Computed values

Calculations on gaseous Mo(PF3) (name: (trifluorophosphine)molybdenum) with binary-encounter-Bethe (BEB) theory on G0W0 levels//ωB97X-D3(BJ) (remark: not checked against measurements; a ground state's spin is unsure) yield a rate coefficient for ionization by electron impact (Maxwell–Boltzmann distribution, k_BT_e = 2 eV) of 1.6e-15 m³/s, a rate coefficient for ionization by electron impact (Maxwell–Boltzmann distribution, k_BT_e = 3 eV) of 7.5e-15 m³/s, a rate coefficient for ionization by electron impact (Maxwell–Boltzmann distribution, k_BT_e = 5 eV) of 3.1e-14 m³/s and a rate coefficient for ionization by electron impact (Maxwell–Boltzmann distribution, k_BT_e = 10 eV) of 1.2e-13 m³/s.

With r2SCAN meta-GGA, we obtain for vacancy-assisted yttrium migration in TiSi2 (titanium disilicide) (Cmcm) (on Ti's site, paired with a vacancy of Ti, axes a < c < b) (remark: this method missed its lab check; an upper bound) an Ea for diffusion at constant cv of 5.54 eV.

With r²SCAN with semicore states, we obtain for an O atom (bonded to 2 In and 2 Zn at 1.97 to 2.25 Å) (the higher in coupling of 2 such) in a-In-Zn-O (cation ratio In:Zn = 1:2) (defect-free, quenched sample 4) (remark: such values missed their lab check; a learned potential made the glass) a ¹⁷O quadrupole coupling constant (C_Q) of -3.15 MHz.

With r2SCAN meta-GGA, we obtain for In at the Σ13 (510)[001] symmetric tilt grain boundary in bcc Mo (substituting for Mo 1.6 Å from the boundary plane, one solute atom per 0.76 nm²) (remark: this method missed its lab check) a solute binding energy relative to a substitutional site in bulk Mo, negative if bound of -0.33 eV.

Calculations on an O atom (bonded to 2 In and 1 Ga at 1.84 to 2.17 Å) in amorphous In-Ga-Zn oxide (In:Ga:Zn = 10:1:1) (defect-free, quenched sample 7) with r²SCAN with semicore states (remark: such values missed their lab check; a learned potential made the glass) yield a ¹⁷O quadrupole coupling constant (C_Q) of 5.37 MHz.

With r²SCAN on HSE06 geometries, we obtain for a lanthanum substitutional on zirconium complexed with a scandium substitutional on hafnium (La(Zr)–Sc(Hf)) in HfZrO4 (HZO) (Pc) (polar orthorhombic phase, Hf and Zr in alternate (001) planes, charge -1, spin 1/2, about C1 symmetry, nucleus: La with 8 O at 2.30 to 2.93 Å, part of the defect, 2.31 Å from the atom with the most spin) (remark: this charge is never the stable one; the isotropic part lacks core polarization) an A_iso(¹³⁹La) of 147 MHz and a lanthanum-139 axial hyperfine parameter b (with A∥ = a + 2b) of 50.7 MHz.

Calculations on an In atom (bonded to 5 O at 2.06 to 2.43 Å) in a-In-Zn-O (cation ratio In:Zn = 1:5) (defect-free, quenched sample 4) with LAK on r²SCAN geometries (remark: such values missed their lab check, which had only other elements; a learned potential made the glass; the sign means little, as η is near 1) yield a nuclear quadrupole interaction constant C_Q(¹¹⁵In) of 241 MHz.

With HSE06 hybrid DFT, we obtain for a Ga dangling bond (backed by three N) with added NH2 near the interface of Al2O3 on Al0.25Ga0.75N(0001) (0.8 Å into the Al0.25Ga0.75N from interface 1, the Ga face, (0001), of Al0.25Ga0.75N against Al2O3) (remark: one site in one model; the glass itself may hold the carrier; a lower structure may be missing; the passivant also bonds to other atoms; its depth differs with its charge; this method missed its lab check) a thermodynamic charge transition level ε(+2/0) referenced to the Al0.25Ga0.75N valence band maximum of 0.71 eV.